DFT results

## Fe6MnGe in P-6m2
DFT-r2SCAN results
unscreened Drude plasma energy: 3.36 eV
lowest bare plasma energy over all polarisations: 2.83 eV
position of the lowest plasmon resonance: 16.02 eV
absorptance averaged over the solar spectrum in the opaque limit: 40 %
fraction of daylight transmitted by a 10-nm-thick film: 15 %
hyperbolic bandwidth: 0.00 eV

## Bi2InPd7As2 in C2/m
DFT-r2SCAN results
density of states at the Fermi level: 0.42 per eV per atom

## CrPt12Sn3 in P4/mmm
DFT-r2SCAN results
net spin moment: 0.2 Bohr magnetons per atom

## Pd5MgSc4 in P4/mmm
DFT-r2SCAN results
closest Mg–Pd contact distance: 2.80 angstrom
closest Sc–Pd contact distance: 2.81 angstrom

## Zn2Fe5B2 in Cmce
DFT-r2SCAN results
volume magnetization μ0M: 1.32 T
P(EF): -33 %

## Sr2BaNa3Sb2As in Amm2
r²SCAN+rVV10 shifted to the HSE06 gap results
calculated blueshift of the absorption onset from the bandgap: 0.10 eV
direct optical absorption onset E_onset at 10 μm⁻¹: 2.12 eV
absorption coefficient at 589 nm from direct transitions: 9.5 per μm
ideal solar cell efficiency for a 0.5 μm thick absorber with direct absorption only: 27.5 %

## Zn2Au4MgCa in R-3m
DFT-r2SCAN results
reflectivity for light of wavelength 450 nm: 61 %
reflectivity for light of wavelength 550 nm: 76 %
reflectivity for light of wavelength 633 nm: 83 %
reflectivity for light of wavelength 650 nm: 83 %

## Cu2O2F in I4/mmm
DFT-HSE06 results
maximum magnitude of the atomic-sphere moment μ(Cu): 0.91 Bohr magnetons
maximum magnitude of the atomic-sphere moment μ(F): 0.20 Bohr magnetons

## MoTaCrO6 in C2/c
r²SCAN+U results
m*_DOS (electrons): 3.7 m_e
Nc at 300 K: 1.8e+20 cm⁻³
energy distance to the next-lowest conduction band with the same spin orientation: 0.21 eV
energy separation to the opposite-spin conduction band minimum: 0.82 eV
hole eff. mass: 2.3 m_e
density-of-states mass md* for holes: 3.0 m_e

## Pt4HfMgSi2 in Amm2
DFT-r2SCAN results
DOS at EF with SOC: 0.23 per eV per atom
cohesion energy calculated with SO coupling: 5.63 eV atom⁻¹

## GaCa2Si in P21/m
DFT-r2SCAN results
reflectivity for light of wavelength 450 nm: 41 %
reflectivity for light of wavelength 550 nm: 46 %
reflectivity for light of wavelength 633 nm: 44 %
reflectivity for light of wavelength 650 nm: 44 %

## AgNa2AsSe4 in I-4
r²SCAN+rVV10 results
m*_DOS (electrons): 2.5 m_e
Nc at 300 K: 9.6e+19 cm⁻³
energy separation to the next conduction band: 1.88 eV
hole eff. mass: 1.7 m_e
density-of-states mass md* for holes: 2.6 m_e
NV (300 K): 1.1e+20 cm⁻³